Calculated properties

Formula  System  Theory  Remark  0/-1 trap level above the In₀.₅Ga₀.₅As valence band edge [eV]  Thermodynamic transition level (0/-1), energy below the conduction band edge of In₀.₅Ga₀.₅As [eV]  Thermodynamic transition level ε(0/-1) relative to the valence band maximum of amorphous Al₂O₃ [eV]  Thermodynamic transition level (0/-1), energy below the conduction band minimum of amorphous Al₂O₃ [eV]
In vacancy near where Al₂O₃ meets the cation-terminated (001) face of In₀.₅Ga₀.₅As  6.4 Å into the In0.5Ga0.5As from interface 2, the lower cation-terminated (001) face of In0.5Ga0.5As against Al2O3, at a site bonded to 4 As  HSE06  one site in one model; a metastable level; the defect moves or rebonds away from this site; this method missed its lab check  0.30  0.22  2.19  3.24